Calculated properties

formula & space group & system & theory & remark & heat of formation [eV per atom] \\
\hline
chromium tantalum niobium carbide Cr2TaNbC4 & No. 74 & Imma-ordered, unlike-pair fraction 46% & PET-OMat-S (machine-learned potential) & - & -0.16 \\
zirconium vanadium oxide Zr3VO & No. 63 & in the ferromagnetic phase & N12 & doubtful: it includes the strain energy of another functional's geometry & -0.97 \\
Ti4GeC2Se & No. 187 & - & r²SCAN & - & -1.06 \\
titanium niobium indium carbide TiNbInC & No. 164 & - & r2SCAN+SOC & - & -0.70 \\
Mo2As2P & No. 44 & Imm2-ordered, unlike-pair fraction 30% & GGA-PBEsol & - & -0.34 \\
L12 Ir3Ta & No. 221 & - & r2SCAN+D3(BJ) & - & -0.75 \\
Ni4In2Sn & R-3m & - & GGA-PBEsol & - & 0.14 \\
intermetallic Co2In & No. 194 & - & LAK & doubtful: it includes the strain energy of another functional's geometry & 0.36 \\
C12H4F4Br2O2 & No. 2 & - & HSE06+D3(BJ) & doubtful: it includes the strain energy of another functional's geometry & -0.38 \\
intermetallic MnFe4Co2Pt & No. 139 & - & MACE-MPA-0 (machine-learned potential) & - & 0.03 \\
hafnium zirconium nitride Hf4ZrN4 & No. 87 & - & r2SCAN-L & doubtful: it includes the strain energy of another functional's geometry & -1.71 \\
zirconium digermanide & No. 180 & - & r2SCAN+SOC & - & -0.51 \\
intermetallic WMoRuCo5 & No. 5 & - & HSE & doubtful: it includes the strain energy of another functional's geometry & 0.48 \\
intermetallic CrCu2 & No. 62 & - & MACE-MPA-0 (machine-learned potential) & not the ground state & 0.27 \\
gallium bismuth antimonide Ga4Bi3Sb & No. 107 & - & GGA-PBEsol & - & 0.04 \\
intermetallic LuNiPb & No. 186 & - & LDA & doubtful: it includes the strain energy of another functional's geometry & -0.40 \\